{"compound": "Mg3LaY2Ag3", "space_group": "Amm2", "method": "LAK", "remark": "doubtful: it includes the strain energy of another functional's geometry", "energy of mixing from MgLaAg and MgYAg in the P-62m structure [meV/atom]": 8.803}